DFT results

La3MgO in Pmmm by r2SCAN+rVV10 (remark: doubtful: it includes the strain energy of another functional's geometry) -> formation energy -1.26 eV atom⁻¹
Au2Se in Pn-3m by PET-OMAD-S (machine-learned potential) -> bulk elastic modulus 70 GPa
ZrS2 in R-3m by LDA -> VRH shear modulus G 18.76 GPa, aggregate Young's modulus Y (VRH) 48.70 GPa, C11 143.8 GPa, C12 29.87 GPa, C13 9.97 GPa
C14H4Se12 in P21, on the lattice of C14H4S12 by r2SCAN+D4 -> calculated band-gap energy 0.92 eV
Ni4VMg3 in R-3m by RPA@r2SCAN -> formation energy -0.09 eV atom⁻¹
NpSe2 in P4/nmm by mBEEF -> N(E) within ~0.2 eV of EF 2.037 states/eV per atom, spin polarization near the Fermi level 92.46 %, maximum local spin moment 3.932 Bohr magnetons
Mo4Co3AlNb8 in Pm-3m by BEEF-vdW -> V/N 16.1 Å^3/atom
ordered In0.25Al0.75Sb0.5As0.5 in R3m, biaxial ε∥ = -1.5%, (0001) plane by PBEsol -> V/N 26.6 Å^3/atom
A15 SnTa3, biaxial ε∥ = -1%, (110) plane by PBEsol -> N(E) within ~0.2 eV of EF 1.101 states/eV per atom, elastic strain energy 2.397 meV atom⁻¹, direction-averaged in-plane stress σip (positive for tension) -1.919 GPa
ZrRuSi in Imm2 by LDA (remark: doubtful: it includes the strain energy of another functional's geometry) -> formation energy -0.69 eV atom⁻¹
PbLi2PH in Cmcm by SevenNet-0 (machine-learned potential) (remark: doubtful: it relaxed to a cell whose proportions differ from the given one's by over 8%; without LO-TO splitting) -> highest phonon wavenumber at q = 0 (without LO–TO splitting) 1208 cm^-1
beta-MoAg2O4 by AM05 (remark: doubtful: it includes the strain energy of another functional's geometry) -> formation energy -1.14 eV atom⁻¹ [measured: formation enthalpy = -840.6 kJ/mol (298.15 K)]
Sc8SnP6 in R-3, at 1.5 GPa by HSE06 -> N(E) within ~0.4 eV of EF 0.412 states/eV per atom
BiK3As6Se12 in P-3 by LDA -> calculated minimum direct band gap 1.430 eV
Zr5Se4 in I4/m, +2% uniaxial strain along [110], other dimensions held by r2SCAN -> calculated band-gap energy 0.00 eV
Mg2GeO4 in Fd-3m by PBEsol -> calculated band-gap energy 3.23 eV [measured: Mg2GeO4 (spinel, Fd-3m): optical gap = 5.1 eV (film, spectroscopic ellipsometry)]
Sn4AgAu2 in R-3m, under an applied pressure of 4.5 GPa by PBEsol -> N(E) within ~0.2 eV of EF 0.380 states/eV per atom
PuCo3 in R-3m by PBEsol (remark: doubtful) -> V/N 13.3 Å^3/atom
CdAg2GeS3Se in Cm by r2SCAN (remark: doubtful: two programs disagree under PBEsol) -> harmonic mean of the directional hole effective masses 0.369 mₑ
SrCu3Al2 in P6/mmm by HSE06 -> calculated band-gap energy 0.00 eV
CdMg2CaSe4 in Fmmm by HSE06 -> V/N 22.7 Å^3/atom
Al3Ti6C2N in P6322, biaxial ε∥ = +1.5%, (0001) plane by r2SCAN -> a-axis lattice constant 5.343 angstrom, lattice parameter c 13.51 angstrom, density 4.038 g/cm³, ⟨dNN⟩ 2.293 angstrom, shortest bond length from Al to its first coordination sphere 2.860 angstrom, distance from aluminum to the furthest atom in its first coordination sphere 3.087 angstrom
ordered PbS0.75Te0.25 in Cmmm by revM11 -> calculated band-gap energy 4.54 eV
Al2Se3S2 in Cm, constrained to the Ga2Se3S2 lattice by PET-OMAD-S (machine-learned potential) -> VRH shear modulus G 26.96 GPa, aggregate Young's modulus Y (VRH) 60.09 GPa, ν_VRH 0.114, isotropic aggregate VP 4.068 km s⁻¹, transverse wave speed cT in a polycrystalline solid 2.684 km s⁻¹, Debye temperature ΘD from the average sound velocity 309.8 K